Computed values

| Crystal | Symmetry | System | Method | Maximum first-shell bond length around francium [Å] | Strain perpendicular to the (010) plane [%] |
|---|---|---|---|---|---|
| orthorhombic francium bismuth antimonide (Fr₉Bi₂Sb) | Immm | -0.75% biaxial strain in the (010) plane | hybrid DFT (HSE06) | 4.984 | 1.202 |